## VNiPt2 in P4/mmm, No. 123
r2SCAN results
total magnetic moment per atom: 0.29 μ_B/atom

## Li2In in P-3m1
r2SCAN results
bulk modulus K: 30 GPa